Computed values

DFT-PBEsol run on zircon-type YVO₄, W incorporated on the Y sublattice, 1 out of 6 finished: a-axis lattice constant = 6.980 Å, lattice parameter c = 6.266 Å, lattice volume change on a per-atom basis = -3.218 %
DFT-PBEsol run on PtSeTe (No. 11) finished: a-axis lattice constant = 5.014 Å, lattice constant b = 3.915 Å, lattice parameter c = 6.755 Å, mass density = 10.06 g/cm3, average nearest-neighbour interatomic distance = 2.578 Å, interaxial angle β in the conventional cell = 90.69 degrees
DFT (r2SCAN) run on ScZrN₂ (scandium zirconium nitride) (No. 123) finished: a-axis lattice constant = 3.213 Å, lattice parameter c = 4.530 Å
r2SCAN+D3(BJ) run on Ta₂WVS₈ (tantalum tungsten vanadium sulfide) (No. 187), Bi incorporated on the S sublattice (site 4 of 4), 1 out of 24 finished: a-axis lattice constant = 3.258 Å, lattice parameter c = 24.79 Å, mean distance between the dopant and its 3 nearest neighbours = 2.914 Å, lattice volume change on a per-atom basis = 1.876 %
DFT (r2SCAN) run on Mn2FeCo2Ni7 (P4mm), Li substituting for Mn (next to 12 Ni), 1 in 8 finished: a-axis lattice constant = 3.501 Å, lattice parameter c = 10.84 Å, mean distance between the dopant and its 12 nearest neighbours = 2.485 Å, lattice volume change on a per-atom basis = -0.480 %
r2SCAN+D3(BJ) run on SnNbVS₆ (tin niobium vanadium sulfide) (No. 156) finished: a-axis lattice constant = 3.450 Å, lattice parameter c = 17.42 Å
DFT (r2SCAN) run on RuAsP (No. 10) finished: a-axis lattice constant = 5.277 Å, lattice constant b = 2.952 Å, lattice parameter c = 6.059 Å
DFT (r2SCAN) run on Ge₃Si₂ (No. 44) finished: a-axis lattice constant = 3.939 Å, lattice constant b = 3.941 Å, lattice parameter c = 27.86 Å
DFT-PBEsol run on EuRu₂P₂ (europium ruthenium phosphide) (No. 139), Cu incorporated on the Ru sublattice, 1 out of 10 finished: a-axis lattice constant = 4.008 Å, lattice parameter c = 9.882 Å, mean distance between the dopant and its 4 nearest neighbours = 2.363 Å, lattice volume change on a per-atom basis = -0.965 %
DFT (r2SCAN) run on Li₂NbO₃ (lithium niobium oxide) (No. 12), Cd incorporated on the Li sublattice (site 3 of 3), 1 out of 12 finished: a-axis lattice constant = 5.265 Å, lattice constant b = 8.864 Å, lattice parameter c = 5.314 Å, mean distance between the dopant and its 6 nearest neighbours = 2.244 Å, lattice volume change on a per-atom basis = 3.548 %
DFT (r2SCAN) run on ZrAuGe2 (P4/mmm), Li substituting for Au, 1 in 8 finished: a-axis lattice constant = 4.324 Å, lattice parameter c = 3.805 Å, mean distance between the dopant and its 12 nearest neighbours = 2.915 Å, lattice volume change on a per-atom basis = -0.437 %
DFT (r2SCAN) run on InGaS₂Se (No. 8), As incorporated on the S sublattice (next to 1 Ga and 2 In), 1 out of 12 finished: a-axis lattice constant = 13.11 Å, lattice constant b = 3.787 Å, lattice parameter c = 5.658 Å, mean distance between the dopant and its 3 nearest neighbours = 2.501 Å, lattice volume change on a per-atom basis = 0.600 %